First-principles data

Within r2SCAN, MnLiN₂ [I-42d, No. 122] is found to have a magnetic moment of 0.00 μB/atom. Within r2SCAN, Al₁₂Zn₂CdNi₃ [I4₁/amd, No. 141] is found to have a magnetic moment of 0.00 μB/atom. Within r2SCAN, SrRu2O6 [P-31m] is found to have a magnetic moment of 0.00 μB/atom. Within SCAN, GaBa₃Te₄I [I4/mcm, No. 140] is found to have a magnetic moment of 0.00 μB/atom. Within r2SCAN+rVV10, ZnHgTe₂ [Pna2₁, No. 33] is found to have a magnetic moment of 0.00 μB/atom. Co₂ZnS₃ [I-4m2, No. 119] was studied in r2SCAN+rVV10, where its magnetic moment equals 0.00 μB/atom. Within r2SCAN, Sn₃Al₂F₁₂ [C2/m, No. 12] is found to have a magnetic moment of 0.00 μB/atom. Ni₂CoTiH [P4/mmm, No. 123] was studied in r2SCAN, where its magnetic moment equals 0.00 μB/atom. Within PBEsol, Al₁₂Au₁₇ [I-43m, No. 217] is found to have a magnetic moment of 0.00 μB/atom. rock-salt zirconium monoarsenide was studied in r2SCAN+rVV10, where its magnetic moment equals 0.00 μB/atom. Within r2SCAN, Sc2AlSi2 [P4/mbm] is found to have a magnetic moment of 0.00 μB/atom. Within r2SCAN+rVV10, indium(III) selenide [Cmc2₁, No. 36] is found to have a magnetic moment of 0.00 μB/atom.